Calculated properties

Calculations on MgYSc4 in P4/mmm with DFT (PBEsol) yield a theoretical band gap of 0.00 eV.
With DFT (r2SCAN), we obtain for the point defect Te_Br (site 2 of 3) in La4AuBr5 in C2/m, No. 12 (on 1 of 15 sublattice sites) a substitution energy E_sub of 0.55 eV.
Calculations on TiTaZnC in R3m, No. 160 with DFT (PBEsol) yield an E_f of -0.51 eV per atom.
With DFT (r2SCAN), we obtain for the point defect Ti_Fe in MnFe2Si in Fm-3m, No. 225 (on 1 of 16 sublattice sites) (remark: doubtful: the cells may be in different spin or electronic states, so their differences needn't come from the stated change) a DOS within ~0.4 eV of EF of 0.639 states/eV per atom, a spin polarization near the Fermi level of 54.49 % and a M_tot per cell of 26.02 Bohr magnetons.
Calculations on Cs2Li2TiSe4 in C222, No. 21 with MACE-MPA-0 (machine-learned potential) yield a Debye temperature from elastic constants of 177.6 K.
With r2SCAN0, we obtain for Ba2CrF6 in Cmce, No. 64 a largest single-site spin moment (m_max) of 3.771 Bohr magnetons.
With DFT (r2SCAN), we obtain for the (11-20) surface of NbMoN2 in P63/mmc (7.2 Å film) a surface energy σ of 2.83 J/m^2.
With DFT (PBEsol), we obtain for RbNa2Ag3P2 in C2/m, No. 12 an average volume per atom of 23.1 Å³ per atom.
Calculations on a (010) slab of BaHOBr in Pnma, No. 62 (slab thickness = 6.5 Å) with PBEsol+D3 yield a valence band maximum below the vacuum level of 5.73 eV.
Calculations on Mo2RhCo5 in Amm2, No. 38 with DFT (r2SCAN) yield a largest single-site spin moment (m_max) of 1.047 Bohr magnetons.
With DFT (r2SCAN), we obtain for a (110) slab of RhPt5Pd4 in P4/mmm, No. 123 (slab thickness = 5.8 Å) an avg. NN distance rNN of 2.700 Å, a film thickness measured between the outermost atomic centers of 4.027 Å and a smallest interatomic separation of 2.639 Å.
Calculations on K2HOCl in P2_1/m, No. 11 with DFT (r2SCAN) (remark: doubtful) yield a direction-averaged hole mass mh (harmonic mean) of 3.665 m₀.
With DFT (r2SCAN), we obtain for the point defect V_Nb (q = 0) in NbNi2 in I4/mmm, No. 139 (supercell of 27 atoms, under nickel-rich conditions) a formation energy E_f of 2.74 eV.
Calculations on the point defect Cd_In in PdNi4In in F-43m, No. 216 (on 1 of 4 sublattice sites) with DFT (r2SCAN) yield an a-axis length of 6.711 Å, a mean dopant–neighbour distance over the 16 closest atoms of 2.816 Å and a relative variation of the volume per atom of -0.141 %.
With hybrid DFT (HSE06), we obtain for the point defect N_i (q = 0) in LaPt4Zn in F-43m, No. 216 (24-atom cell, chemical potentials of the pure elements) (remark: doubtful: it includes the strain energy of another functional's geometry) a formation energy E_f of 2.34 eV.
With HSEsol, we obtain for a neutral Ni-on-Si antisite in Mg2Ni3Si in R-3m (24-atom cell) a DOS within ~0.4 eV of EF of 0.371 states/eV per atom.
Calculations on the point defect Y_Zn (q = 0) in YInZnS3 in Cmcm, No. 63 (36-atom cell, chemical potentials of the pure elements) with r2SCAN+rVV10 (remark: doubtful: the cell's symmetry or starting geometry may have kept it from a lower structure) yield a formation energy E_f of -1.39 eV.
With vdW-DF-cx, we obtain for a (100) slab of Ag2In3 in P4/mbm, No. 127 (slab thickness = 11.2 Å) (remark: doubtful: it includes the strain energy of another functional's geometry) a surface energy σ of 0.79 J/m^2.
Calculations on the (010) surface of Ga3Al2PAs4 in Cm (6.0 Å film) with hybrid DFT (HSE06) yield a valence band maximum below the vacuum level of 5.69 eV.
Calculations on the (010) surface of Cs2LiSb in Cmcm (13.1 Å film) with HISS yield an EA of 2.26 eV.
Calculations on the point defect W_Nb in NbAu2 in P6/mmm, No. 191 (on 1 of 9 sublattice sites) with PBEsol+DMFT yield a largest local d moment surviving at long times in the paramagnet of 0.196 Bohr magnetons and a largest instantaneous d-shell magnetic moment of 1.779 Bohr magnetons.
With r2SCAN+rVV10, we obtain for Ni3Ga2Al in P4/mmm a DOS within ~0.2 eV of EF of 0.413 states/eV per atom.
With HSE12s, we obtain for the point defect Pd_Hf in NaCl-type HfC (on 1 of 16 sublattice sites) a DOS within ~0.4 eV of EF of 0.089 states/eV per atom.
As measured, undoped Sc2S3 (Fddd) has a band gap of 2.78 eV. With DD-RSH-CAM, we obtain for the point defect Sb_S (site 2 of 2) in Sc2S3 in Fddd, No. 70 (on 1 of 24 sublattice sites) (remark: doubtful: a hybrid seldom loses a moment, so this one has probably kept a false state from its start) a theoretical largest Eg near the Fermi energy of 0.663 eV, a theoretical E_LUMO − E_HOMO of 0.000 eV, a M_tot per cell of 0.000 Bohr magnetons and a largest single-site spin moment (m_max) of 0.022 Bohr magnetons.
With r2SCAN+rVV10, we obtain for the (010) surface of Ag2MnCr2S6 in C2/m (10.2 Å film) (remark: doubtful: it includes the strain energy of another functional's geometry) a surface energy σ of 0.83 J/m^2.
Calculations on the point defect La_Ti in ramsdellite-type TiO2 (on 1 of 8 sublattice sites) with optPBE-vdW yield a M_tot per cell of 0.997 Bohr magnetons and a largest single-site spin moment (m_max) of 0.432 Bohr magnetons.
Calculations on a thin (101)-oriented layer of PtIn2 (approx. thickness 11 Å, Cd instead of the outermost In) with hybrid DFT (HSE06) yield a theoretical band gap of 0.00 eV.
With hybrid DFT (HSE06), we obtain for CsScS2 in R3m, No. 160 an average volume per atom of 25.9 Å³ per atom.
With hybrid DFT (HSE06), we obtain for the (10-10) surface of FrKI2 in R-3m (9.0 Å film) a surface energy σ of 0.18 J/m^2.
With PET-OMat-S (machine-learned potential), we obtain for V6Cu3Ag in Amm2, No. 38 a bulk elastic modulus of 157 GPa.
With DFT (r2SCAN), we obtain for the (0001) surface of Au6GeBi2 in P-3m1 (5.8 Å film) (remark: doubtful) a DOS within ~0.2 eV of EF of 0.350 states/eV per atom.
With DFT (PBEsol), we obtain for Fr3KBr3Cl in Amm2, No. 38 (remark: doubtful) a direction-averaged hole mass mh (harmonic mean) of 1.178 m₀.